DFT results

Calculations on P-4m2 Si3Ge(110) [diamond structure (100)] on Fm-3m AgCl(100) with r²SCAN+rVV10 yield an interfacial work of separation of 1.35 J/m2, a shortest distance across the interface of 2.15 Å and a dipole potential step across the interface of -0.271 eV.
With r²SCAN+rVV10, we obtain for Fm-3m Na2Se (111) on F-43m ZnSe (111)A, lattice match 3 an interfacial work of separation of 0.510 J/m2, a shortest distance across the interface of 2.65 Å and a dipole potential step across the interface of -2.00 eV.
With r²SCAN+rVV10, we obtain for Fm-3m SrO (100) on P4mm BaTiO3 (100) an interfacial work of separation of 1.16 J/m2, a shortest distance across the interface of 1.88 Å and a dipole potential step across the interface of -2.61 eV.
Calculations on Fd-3m NdMg2 (111) on R-3m Bi2Se3 (0001) with r²SCAN+rVV10 (remark: this method failed a lab check: work of separation) yield an interfacial work of separation of 2.24 J/m2.
Calculations on I41/amd Sn (101) on I4/mmm Hf3Te2 (001) with r²SCAN+rVV10 yield an interfacial work of separation of 0.438 J/m2, a shortest distance across the interface of 3.32 Å and a contact potential difference V_CPD of 0.0185 eV.
With r²SCAN+rVV10, we obtain for Cr(110) on SrF2(110) (fluorite structure) (remark: this method failed a lab check: a work of adhesion's change between two substrates) an interfacial work of separation of 0.650 J/m2, a W_adh (upper limit 2 × metal surface energy) of 0.649 J/m2 and an angle of contact of 142 °.
With r²SCAN+rVV10, we obtain for C2/m TaAs2 (20-1) on Cmcm CaAg (001) an interfacial work of separation of 2.08 J/m2, a shortest distance across the interface of 2.55 Å and a contact potential difference V_CPD of 2.19 eV.
Calculations on P-31m Ta2N (10-10) on Pm-3m LaMg (110) with r²SCAN+rVV10 yield an interfacial work of separation of 2.90 J/m2, a shortest distance across the interface of 2.23 Å and a contact potential difference V_CPD of 0.889 eV.
With r²SCAN+rVV10, we obtain for Pm-3m NiAl (111) on Fm-3m Ir (111) an interfacial work of separation of 4.20 J/m2, a shortest distance across the interface of 2.35 Å and a contact potential difference V_CPD of -1.36 eV.
With r²SCAN+rVV10, we obtain for P63/mmc Mg (10-10) on Pnma MoGe2 (001) an interfacial work of separation of 2.17 J/m2, a shortest distance across the interface of 2.62 Å and a contact potential difference V_CPD of -0.627 eV.
Calculations on Im-3m Nb (100) on Cmcm Al2TiO5 (011) with r²SCAN+rVV10 (remark: this method failed a lab check: work of separation) yield an interfacial work of separation of 1.52 J/m2.
With r²SCAN+rVV10, we obtain for P6/mmm ZrB2(10-11) on Fm-3m Cu(111) an interfacial work of separation of 3.36 J/m2, a shortest distance across the interface of 2.11 Å and a contact potential difference V_CPD of -0.787 eV.
Calculations on P63/mmc Nb4AlC3 (0001) on R-3m CuInO2 (11-20) with r²SCAN+rVV10 (remark: this method failed a lab check: work of separation) yield an interfacial work of separation of 2.92 J/m2.
Calculations on P63/mmc AlTi4N3 (0001) on Fm-3m CeO2 (111) with r²SCAN+rVV10 (remark: this method failed a lab check: work of separation) yield an interfacial work of separation of 3.67 J/m2.
With r²SCAN+rVV10, we obtain for Fd-3m La2Zr2O7 (110) on Fd-3m Ge (110) an interfacial work of separation of 0.989 J/m2, a shortest distance across the interface of 1.92 Å and a dipole potential step across the interface of -1.83 eV.
Calculations on P41212 MgAs4 (100) on P-3m1 MgO2H2 (0001) with r²SCAN+rVV10 yield an interfacial work of separation of 0.507 J/m2, a shortest distance across the interface of 2.05 Å and a dipole potential step across the interface of 3.07 eV.
Calculations on Fm-3m PbS(100) on P-3m1 Ba5Ta4O15(0001) with r²SCAN+rVV10 yield an interfacial work of separation of 0.527 J/m2, a shortest distance across the interface of 2.53 Å and a dipole potential step across the interface of 1.42 eV.
Calculations on two-layer GaS with r²SCAN+rVV10 (remark: this method failed a lab check: work of separation) yield a work of adhesion of 0.240 J/m2.
Calculations on P63/mmc Ru(0001) on I4/m Hf5Te4(110) with r²SCAN+rVV10 yield an interfacial work of separation of 2.50 J/m2, a shortest distance across the interface of 2.56 Å and a contact potential difference V_CPD of 1.65 eV.
Calculations on Fm-3m ZrN(100) on Fm-3m NaF(100), fit 2 with r²SCAN+rVV10 (remark: this method failed a lab check: work of separation) yield an interfacial work of separation of 0.366 J/m2.
Calculations on P-31m Ta2N (0001) on P63/mmc InSe (0001) with r²SCAN+rVV10 (remark: this method failed a lab check: work of separation) yield an interfacial work of separation of 2.12 J/m2.
With r²SCAN+rVV10, we obtain for I41/amd WB (001) on Pbcn Mo2C (111) an interfacial work of separation of 4.21 J/m2, a shortest distance across the interface of 2.12 Å and a contact potential difference V_CPD of 0.511 eV.
Calculations on Fm-3m Pt (111) on I4/mcm CuAl2 (110) with r²SCAN+rVV10 yield an interfacial work of separation of 5.05 J/m2, a shortest distance across the interface of 2.45 Å and a contact potential difference V_CPD of 1.32 eV.
With r²SCAN+rVV10, we obtain for Pnma MoO3(100) on I-42d CuInSe2(110) an interfacial work of separation of 0.401 J/m2, a shortest distance across the interface of 1.96 Å and a dipole potential step across the interface of 1.34 eV.
With r²SCAN+rVV10, we obtain for R3m GeTe(11-20) on P2/c Lu2WO6(001) an interfacial work of separation of 0.860 J/m2, a shortest distance across the interface of 1.86 Å and a dipole potential step across the interface of 1.01 eV.
With r²SCAN+rVV10, we obtain for R-3m RbErO2(0001) on F-43m InP(100), fit 2 an interfacial work of separation of 0.312 J/m2, a shortest distance across the interface of 3.58 Å and a dipole potential step across the interface of -2.12 eV.
Calculations on I4/mmm Bi2O2Se (103) on P-3m1 CaMg2As2 (0001) with r²SCAN+rVV10 yield an interfacial work of separation of 1.04 J/m2, a shortest distance across the interface of 1.96 Å and a dipole potential step across the interface of 0.312 eV.
With r²SCAN+rVV10, we obtain for Fm-3m NdSe (100) on R-3m PtCoO2 (01-12) an interfacial work of separation of 2.20 J/m2, a shortest distance across the interface of 2.25 Å and a contact potential difference V_CPD of -2.37 eV.
Calculations on P4/mmm NbIr(100) on P4/mcc TaTe4(110) with r²SCAN+rVV10 yield an interfacial work of separation of 2.24 J/m2, a shortest distance across the interface of 2.79 Å and a contact potential difference V_CPD of 0.102 eV.
With r²SCAN+rVV10, we obtain for Fm-3m YP(100) on Pnma Sb2Se3(100) (remark: this method failed a lab check: work of separation) an interfacial work of separation of 0.452 J/m2.
With r²SCAN+rVV10, we obtain for Pm-3m RuAl(100) on P63/mmc MgMoN2(10-12) (remark: this method failed a lab check: work of separation) an interfacial work of separation of 4.78 J/m2.
Calculations on P63/mmc Ti (10-10) on Pnnm NiSb2 (101), lattice match 2 with r²SCAN+rVV10 yield an interfacial work of separation of 3.11 J/m2, a shortest distance across the interface of 2.50 Å and a contact potential difference V_CPD of -0.779 eV.